First-principles data

low quartz (silica), (As(Si)–F(O)) defect complex, charge +1, spin 1/2, about C1 symmetry, nucleus: O with 2 Si at 1.61 to 1.63 Å, 3.13 Å from the atom with the most spin; HSE (remark: this charge is never the stable one); isotropic ¹⁷O hyperfine coupling a -4.38 MHz; axial ¹⁷O hyperfine coupling b (A∥ = a + 2b) -1.60 MHz; quadrupole coupling eQVzz/h of ¹⁷O -5.21 MHz; field-gradient asymmetry η 0.28; net spin on the atom (in its Voronoi cell) 0.012 electrons; net s spin on the atom (in its PAW sphere) 0.001 electrons
the reaction NH3* + F* → NH2* + HF* on Rh(111) precovered with 6.0 N per nm², 1.01 nm² cell; rev-vdW-DF2 (remark: this method missed its lab check on clean surfaces' barriers; the layer rearranges into a lower form than its reference; the layer has a lower arrangement that the search missed); reverse activation barrier from the separately adsorbed products 0.42 eV
a-In–Ga–Zn–O with cation ratio In:Ga:Zn = 4:1:1, Ga atom (bonded to 4 O at 1.81 to 1.91 Å), undefected host, quenched structure no. 2; HSE06 on r2SCAN geometries (remark: such values missed their lab check; a learned potential made the glass); quadrupole coupling C_Q of ⁷¹Ga 18.0 MHz
a-In–Ga–Zn–O with cation ratio In:Ga:Zn = 1:1:2, Zn atom (neighbours O at 1.89, 1.92 and 1.97 Å; nearest metal Zn at 2.69 Å; 2.05 Å from the defect) at an O vacancy holding one H (charge 0; as H on metal; the missing O was bonded to 2 In and 2 Zn; nearest metals In at 1.9 Å, Zn at 2.0 Å, Zn at 2.2 Å, In at 2.7 Å and Zn at 3.5 Å); r²SCAN (remark: a learned potential made the glass; this form is never the stable one in HSE06); net s spin on the atom (in its PAW sphere) -0.002 electrons; net p spin on the atom (in its PAW sphere) 0.007 electrons; net d spin on the atom (in its PAW sphere) 0.015 electrons
interstitial O in amorphous In-Ga oxide (In:Ga = 1:5), at a site where it rests at charge 0 as a peroxide ion, with O bonded to Ga at 1.88 Å, Ga at 1.96 Å, and O bonded to Ga at 1.87 Å; r²SCAN (remark: a learned potential made the glass; not checked against measurements, and a related check on crystals missed; a single hole may be bound too weakly; one site in one model); transition level below conduction band (0/-1) 0.83 eV; transition level below conduction band (-1/-2) 1.26 eV; transition level above valence band (0/-1) 0.85 eV; transition level above valence band (-1/-2) 0.42 eV
a free-standing (001) film of 4 cation layers cut from polar orthorhombic (Pca21) HfO2, polar axis c, with 2 H2O taken up on each face per 26 Å² cell; LDA on r2SCAN+rVV10 geometries (remark: not checked against measurements; it may have no barrier to the lower form; sensitive to the arrangement of H; only metastable); vacuum level at the polarization's positive face minus that at its negative face -0.58 eV
Si3Ge (P-4m2) with N on 6.25% of the Ge sites (7.5×10²⁰ cm⁻³), ordered alloy, periodic array of neutral dopants, at the undoped r2SCAN lattice, site symmetry m, no spin-orbit coupling; HSE06 on r2SCAN geometries (remark: not checked against measurements; another form is close in energy, and other methods may prefer it); share of the conduction band edge on N 2.7 %; spin splitting of the conduction band edge (minority minus majority) -0.194 eV
a-In–Ga–Zn–O with cation ratio In:Ga:Zn = 3:2:1, O atom (bonded to 2 In, 1 Ga and 1 Zn at 2.03 to 2.24 Å), undefected host, quenched structure no. 2; r2SCAN with semicore states (remark: such values missed their lab check; a learned potential made the glass); quadrupole coupling C_Q of ¹⁷O 3.01 MHz
clean Cu(111), ordered monolayer of the thiol C11H24OS (R-SH → RS* + ½ H2, R = 11-hydroxyundecyl), Γ = 4.55 molecules nm⁻², 1/cell; rev-vdW-DF2 (remark: this kind of calculation missed its lab check; without the metal adatoms that real thiolates bind); monolayer thickness (from the uncoated surface's top atom to the molecules', not counting H) 13.9 Å
α-alumina [R-3c, no. 167], (C(Al)–F(O)) defect complex, charge 0, C1 symmetry, local vibrational mode: the highest of 2; r²SCAN (remark: its lab check passed, but had no case like this); isotope shift of the harmonic wavenumber (¹³C in place of ¹²C at the defect's C) -28.2 cm-1
the third transition state in the aqueous cleavage of the Si-O bond of Si(OH)3-OSiH3 (a cluster model of SiO2) by water (helped by HF), 3 further explicit waters, etchant at 1 mol/L, associative path; at this point: H transfer; B3LYP-D4/C-PCM; Si-O distance (bond to the leaving group) 1.874 Å; magnitude of the imaginary frequency 575 cm-1
the gas-phase reaction H2O + Si(NH2)(OSiH3)3 → NH3 + Si(OH)(OSiH3)3, second reactant: a molecular model of an amino group on oxide; surface modeled: silicon oxynitride; transition-state theory with Eckart tunneling on CCSD(T)//ωB97X-D3(BJ) (remark: not checked against measurements); log10 of the rate constant in cm³ molecule⁻¹ s⁻¹ (100 °C, high-pressure limit) -29.2; log10 of the rate constant in cm³ molecule⁻¹ s⁻¹ (200 °C, high-pressure limit) -26.2; log10 of the rate constant in cm³ molecule⁻¹ s⁻¹ (300 °C, high-pressure limit) -24.2; log10 of the rate constant in cm³ molecule⁻¹ s⁻¹ (400 °C, high-pressure limit) -22.8
gas-phase dissociative electron attachment e⁻ + WPhF5 → WPhF4 + F⁻; ωB97M-V//ωB97X-D3(BJ) (remark: not checked against measurements); thermochemical threshold energy at 0 K 0.65 eV
the reaction Mo((CH3)3CN)2(N(CH3)2)2* → Mo(CH3C(CH2)(CH3)N)((CH3)3CN)(N(CH3)2)2* + H* on Mo/N-terminated β-Mo2N(001); harmonic transition-state theory on r2SCAN+rVV10//rev-vdW-DF2 (remark: the same calculation in rev-vdW-DF2 missed its lab check on barriers; the program warned about an electronic state); log10 of the forward rate constant in s⁻¹ (200 °C) 5.2; log10 of the forward rate constant in s⁻¹ (300 °C) 6.4; log10 of the forward rate constant in s⁻¹ (400 °C) 7.2; log10 of the backward rate constant in s⁻¹ (300 °C, per site at unit coverages) 3.8; log10 of the reaction probability per collision from the gas (300 °C) 0.0
(Sc, Ta) co-doped anatase TiO2 (2 Sc_Ti + 2 Ta_Ti in 8 f.u.), most stable configuration found, cell and ions fully relaxed, P-1 symmetry; GGA-PBEsol (remark: not checked against measurements); lowest zone-center optical phonon (24-atom cell, no LO-TO splitting) 51 cm-1; highest zone-center optical phonon (24-atom cell, no LO-TO splitting) 850 cm-1
solid Sn(Me)Cl3, molecular crystal, space group Pna21; PBE0-D4//rev-vdW-DF2 (remark: the same calculation in rev-vdW-DF2 missed its lab check on differences between like compounds; melting and decomposition are ignored; this method overstates metal-organics' vapor pressures, on average over tenfold); log10 of the vapor pressure in Pa (-25 °C) 0.2; log10 of the vapor pressure in Pa (25 °C) 2.6; log10 of the vapor pressure in Pa (75 °C) 4.3; sublimation temperature at a vapor pressure of 1 Torr 287 K